Computed values

r2SCAN predicts that BiErO$_3$ (No. 62) (remark: 4f levels left out) has a calculated least direct gap of 2.39 eV.
HSE06 gives Ga$_4$SbAs$_3$ (No. 26) a calculated least direct gap of 1.09 eV. In the lab, GaAs0.75Sb0.25 (alloy, F-43m) shows a band gap of 1.08 eV (film, 300 K, photoemission).
HSE06 gives tetragonal BiOCl (P4/nmm) a calculated band gap of 3.57 eV. Experiment gives it a band gap of 3.4 eV.
r2SCAN+rVV10 predicts that Ir$_3$Li (No. 164) has a magnetic moment of 0.00 μB/atom.